Calculated properties

r²SCAN+rVV10 run on CrTiTe₄ (C2/m, No. 12) finished: non-dispersion part of the exfoliation energy = 5.8 meV/Å^2
r²SCAN+rVV10 run on Co₂TaSe₂ (Pnma, No. 62) finished: non-dispersion part of the exfoliation energy = 4.8 meV/Å^2
r²SCAN+rVV10 run on Hg₂NpO₄ (C2/c, No. 15) finished: non-dispersion part of the exfoliation energy = 13.6 meV/Å^2
r²SCAN+rVV10 run on Ge₃Sb₂O₉ (P6₃/m, No. 176) finished: non-dispersion part of the exfoliation energy = 27.6 meV/Å^2
r²SCAN+rVV10 run on ZnC₄H₂O₄·2H₂O (P2₁/c, No. 14) finished: non-dispersion part of the exfoliation energy = 28.2 meV/Å^2